ordered Ge0.25Si0.75O2 (Pmmm, orthorhombic) | GGA-PBEsol | average electron effective mass: 0.42 m0